1. Sc₆N₅(110) slab (space group C2/m, no. 12), 4.5 Å slab: PBEsol DOS within ~0.2 eV of EF 0.824 states/eV per atom
2. GeSi₂(100) slab (space group P2₁/m, no. 11), H-terminated 11.0 Å slab: rev-vdW-DF2 (remark: doubtful: it includes the strain energy of another functional's geometry) E_surf with the bulk solid and H₂ molecules as reference states 0.850 J/m²
3. Co₈Sn(100) slab (space group I4/mmm, no. 139), 11.3 Å slab: HSE06 (remark: doubtful: the run may have ended in a false, metastable or unconverged electronic or spin state) DOS within ~0.2 eV of EF 0.230 states/eV per atom, spin polarization near the Fermi level -3.17 %, largest local magnetic moment (spin contribution) 2.222 μ_B
4. Sc₇Hf₂ (space group P3̄1m, no. 162), Y on the Sc site (YSc) (next to 2 Hf and 10 Sc), 4.76% Y substitution: r2SCAN+rVV10+SOC DOS within ~0.4 eV of EF 1.479 states/eV per atom
5. Cs₂PbZn₂S₄(010) slab (space group C2/m, no. 12), 4.0 Å slab: HSE03+SOC calculated Eg (direct) 2.711 eV
6. CsRbLi₂Mo₂O₈ (space group P3, no. 143): LDA (remark: doubtful: it includes the strain energy of another functional's geometry) enthalpy of formation -2.41 eV per atom
7. Sc₅GeSeS₄ (space group C2/m, no. 12): PBEsol K0 81 GPa
8. In₇Al (space group Fm3̄m, no. 225), neutral vacant In site (VIn) (next to 2 Al and 10 In), Al-rich environment, 32 atoms per supercell: WC (remark: doubtful: it includes the strain energy of another functional's geometry) formation energy E_f 0.27 eV
9. ScRhNi₄ (space group F4̄3m, no. 216), Pt on the Ni site (PtNi), 1 of 16 replaced: HSE03 (remark: doubtful: the cells may be in different spin or electronic states, so their differences needn't come from the stated change) DOS within ~0.4 eV of EF 0.463 states/eV per atom, spin polarization near the Fermi level -47.36 %, net spin magnetic moment per cell 12.57 μ_B, largest local magnetic moment (spin contribution) 0.966 μ_B
10. gamma-Sr₂GeSe₄, I on the Se site (ISe) (3-fold site), 1 of 16 replaced: HSE06 energy of substitution 0.88 eV
11. La₂Pt₄ZnGa₃ (space group P4̄m2, no. 115), neutral Pt antisite on the Ga site (PtGa) (5-fold site), 30-atom simulation cell, with respect to the elemental phases: r2SCAN+SOC (remark: doubtful: it includes the strain energy of another functional's geometry) formation energy E_f 0.58 eV
12. Rb2CdCl2Br2 (space group I4/mmm), Se substituting for Br, 1 in 10: r2SCAN+D3(BJ)-ATM net spin magnetic moment per cell 1 μ_B, largest local magnetic moment (spin contribution) 0.639 μ_B
13. Nb₄CoIr₃Pb₄ (space group P4̄3m, no. 215): PBEsol K0 169 GPa
14. ScHf₃Zn₈ (space group P3m1, no. 156), neutral vacant Zn site (VZn) (site 4 of 4), 36-atom simulation cell, with respect to the elemental phases: MACE-MPA-0 (machine-learned potential) formation energy E_f 1.67 eV
15. WMoSSe₃ (space group Pmm2, no. 25), Cl on the S site (ClS), 1 of 8 replaced: r2SCAN+D3(BJ) lattice parameter along the a axis 3.279 Å, unit cell dimension b 12.90 Å, c-axis length 5.659 Å, average distance from the dopant site to its 3 nearest neighbors 2.548 Å, volume change per atom 0.367 %
16. PuRh2Si2 (space group I4/mmm), Ga substituting for Si, 1 in 10: LDA (remark: not the ground state) DOS within ~0.4 eV of EF 1.651 states/eV per atom, spin polarization near the Fermi level 72.53 %, net spin magnetic moment per cell 26.55 μ_B, largest local magnetic moment (spin contribution) 4.837 μ_B
17. MgY2Ag (space group Fm-3m): BEEF-vdW DOS within ~0.4 eV of EF 1.095 states/eV per atom
18. TiVO₃ (space group R3̄, no. 148): r²SCAN largest local magnetic moment (spin contribution) 2.002 μ_B
19. Ag2CuAl2 (space group R3m), (11-20) surface, 8.6 Å film: r2SCAN+rVV10 DOS within ~0.2 eV of EF 0.331 states/eV per atom
20. SnGeSSe₃ (space group P2₁/m, no. 11): HSE06+D3 calculated energy gap 0.90 eV
21. Na2LiRh3S6 (space group R-3): r2SCAN+rVV10 (remark: doubtful: it includes the strain energy of another functional's geometry) enthalpy of formation -0.99 eV per atom
22. Mg₄RhPd₂Ag (space group R3̄m, no. 166), neutral Mg antisite on the Ag site (MgAg), 32-atom simulation cell: PBEsol DOS within ~0.4 eV of EF 0.405 states/eV per atom
23. strontium borophosphate (SrBPO₅) (space group P3₁, no. 144), Ge on the P site (GeP), 1 of 9 replaced: r2SCAN+D3(BJ)-ATM (remark: doubtful: the cell isn't fully relaxed) net spin magnetic moment per cell 1 μ_B, largest local magnetic moment (spin contribution) 0.209 μ_B
24. L12 TaCo₃ (space group Pm3̄m, no. 221), Ga on the Co site (GaCo), 1 of 24 replaced: PBEsol energy of substitution -0.13 eV